Computed values

Calculations on Fr3Cs3H2F4 (C2/m) with HISS yield a calculated bandgap energy of 4.3 eV.
With r²SCAN+D3(BJ), we obtain for MgTe (R-3m, no. 166) (-1% [11-20] uniaxial strain) a strain energy per atom of 0.375 meV per atom and a uniaxial stress σ (positive in tension) of -0.373 GPa.
With DFT (r2SCAN), we obtain for Al$_5$P$_3$BiSb (R3m, no. 160) (+1.8% [1-100]/[0001] shear strain) an electronic density of states near the Fermi level (within about 0.2 eV) of 0.048 states/eV per atom, a strain energy per atom of 0.792 meV per atom and a shear stress σ$_s$ of 0.581 GPa.
With DFT-PBEsol, we obtain for ordered YSc$_{0.5}$Ga$_{0.5}$N$_2$ (Pmmm, no. 47) an orientationally averaged effective hole mass (harmonic average) of 0.314 m_e, a polycrystalline shear modulus in the Voigt-Reuss-Hill approximation of 109.4 GPa, an E$_{VRH}$ of 272.6 GPa, a Poisson's ratio (Voigt–Reuss–Hill average) of 0.245 and a longitudinal wave velocity of the polycrystalline aggregate of 7.516 km s⁻¹.